First-principles data

Calculations on Li2HfN2 (space group P-3m1) with r²SCAN yield a volumetric mass density of 7.41 g/cc, an energy relative to competing phases of -111 meV atom⁻¹ and a cohesive energy of 5.18 eV per atom. Calculations on Er2GeSi2 (space group Immm) with r²SCAN yield a volumetric mass density of 7.70 g/cc, an energy relative to competing phases of 37 meV atom⁻¹ and a total density of states (TDOS) at E_F of 0.24 per eV per atom. With r²SCAN, we obtain for Sc7ZrN8 (space group Fm-3m) a volumetric mass density of 4.70 g/cc, an energy relative to competing phases of -3 meV atom⁻¹, a cohesive energy of 6.69 eV per atom and a total density of states (TDOS) at E_F of 0.11 per eV per atom. With r²SCAN, we obtain for La3Ga5ZrO14 (space group P321) a volumetric mass density of 5.82 g/cc, an energy relative to competing phases of 4 meV atom⁻¹ and a cohesive energy of 5.98 eV per atom. Calculations on NbMn3Ni12 (space group P4/mmm) with r²SCAN yield a volumetric mass density of 8.74 g/cc, an energy relative to competing phases of 12 meV atom⁻¹, a cohesive energy of 4.71 eV per atom and a total density of states (TDOS) at E_F of 0.52 per eV per atom. With r²SCAN, we obtain for CaLa2S4 (space group I-42d) a volumetric mass density of 4.49 g/cc and a cohesive energy of 5.60 eV per atom. In the lab, CaLa2S4 (I-43d) shows a density of 4.524 g/cm³. With r²SCAN, we obtain for CuSn2As3 (space group Cc) a volumetric mass density of 5.69 g/cc, an energy relative to competing phases of -48 meV atom⁻¹, a cohesive energy of 3.27 eV per atom and a total density of states (TDOS) at E_F of 0.01 per eV per atom. With r²SCAN, we obtain for Nb2CuAl3 (space group R-3m) a volumetric mass density of 6.06 g/cc, an energy relative to competing phases of -77 meV atom⁻¹, a cohesive energy of 5.08 eV per atom and a total density of states (TDOS) at E_F of 0.10 per eV per atom. With rev-vdW-DF2, we obtain for Ho2CF2 (space group P-3m1) a volumetric mass density of 8.77 g/cc and an energy relative to competing phases of -91 meV atom⁻¹. Calculations on Sr2FeAlO6 (space group P4/mmm) with r²SCAN yield a volumetric mass density of 5.39 g/cc, an energy relative to competing phases of 18 meV atom⁻¹, a cohesive energy of 5.48 eV per atom and a total density of states (TDOS) at E_F of 0.25 per eV per atom. With r²SCAN+rVV10, we obtain for LiCdInSe3 (space group Cm) a volumetric mass density of 4.90 g/cc, an energy relative to competing phases of 9 meV atom⁻¹ and a cohesive energy of 3.20 eV per atom. With r²SCAN+U, we obtain for gamma-nickel orthosilicate a volumetric mass density of 5.32 g/cc and an energy relative to competing phases of -7 meV atom⁻¹. Measurements on it find a density of 5.35 g/cm³ (spinel, 298 K, X-ray). Calculations on In3Te2 (space group R-3m) with vdW-DF3-opt2 yield a volumetric mass density of 6.44 g/cc, an energy relative to competing phases of -11 meV atom⁻¹ and a total density of states (TDOS) at E_F of 0.39 per eV per atom. With r²SCAN, we obtain for ZnAl4As4Se (space group R3m) a volumetric mass density of 4.01 g/cc, an energy relative to competing phases of 4 meV atom⁻¹ and a cohesive energy of 3.65 eV per atom. With r²SCAN, we obtain for MgPdF6 (space group R-3) a volumetric mass density of 4.24 g/cc, an energy relative to competing phases of -69 meV atom⁻¹ and a cohesive energy of 3.74 eV per atom. As measured, MgPdF6 (R-3) has a density of 4.21 g/cm³ (LiSbF6 type, X-ray). Calculations on strontium disulfide (space group I4/mcm) with r²SCAN yield a volumetric mass density of 3.49 g/cc, an energy relative to competing phases of 22 meV atom⁻¹ and a cohesive energy of 4.19 eV per atom.